First-principles data

Calculations on MnFe2Co2Ni7 in Amm2 (biaxial ε∥ = -1.2%, (001) plane) with PBEsol yield a volume of 10 Å³/atom.